Task: estimate the MACE-MPA-0 (machine-learned potential) result for Ir7Ni2 (space group P-31m).
Answer: G_Hill 173.8 GPa, E_Hill 447.9 GPa, elastic constant C11 634.8 GPa, elastic constant C12 248.6 GPa, elastic constant C13 208.3 GPa and elastic constant C33 583.9 GPa

Task: estimate the hybrid DFT (HSE06) result for Mo4IrRhCu2 (space group P4/mmm) ((001) biaxial strain, ε = -4.5%).
Answer: strain energy Es 94.00 meV atom⁻¹ and mean biaxial stress (tension positive) -26.53 GPa

Task: estimate the SevenNet-l3i5 (machine-learned potential) result for VCr7 (space group I4/mmm) (remark: without LO-TO splitting).
Answer: highest Γ-point phonon frequency 338 cm^-1

Task: estimate the DFT (r2SCAN) result for In6AlN3As4 (space group R3m).
Answer: density of electronic states g(E) within roughly 0.4 eV on either side of the Fermi level 0.299 states/eV per atom

Q: What does DFT-PBEsol give for Rb2SnClBr5 (space group I4mm)?
A: The CBM effective mass is 0.32 m₀.

Q: What does hybrid DFT (HSE06) give for Cu2HgSnTe4 (space group I-42m) (+2.4% [001] uniaxial strain, lateral dimensions fixed)?
A: The calculated energy gap is 0.29 eV.

Q: What does DFT-PBEsol give for Sr9Cd4Bi9 (space group Pbam)?
A: The mean atomic volume is 33.7 Å³/atom.

Task: estimate the DFT (r2SCAN) result for gallium(III) sulfide (space group I41md).
Answer: calculated Eg (direct) 3.111 eV
Measurements on Ga2S3 (Cc) find a band gap of 3.2 eV.

Task: estimate the DFT (LDA) result for La6Co2Pt (space group P-31m).
Answer: formation enthalpy -0.27 eV atom⁻¹

Task: estimate the DFT (r2SCAN) result for Ti5Se3S (space group Cm).
Answer: unit-cell parameter a 13.58 Å, unit-cell edge length b 3.462 Å, unit-cell parameter c 9.528 Å, mass density 5.277 g cm⁻³, average nearest-neighbor distance ⟨dNN⟩ 2.536 Å and angle β between the conventional lattice vectors a and c 134.4 °

Q: What does DFT (r2SCAN) give for H8Zn3P2O12 (space group P21/c)?
A: The frequency of the lowest Γ-point optical mode (negative values denote imaginary frequencies) is 68.72 cm^-1.

Q: What does DFT (LDA) give for Hf5C4O (space group R-3m) (remark: doubtful: it includes the strain energy of another functional's geometry)?
A: The formation enthalpy is -1.43 eV atom⁻¹.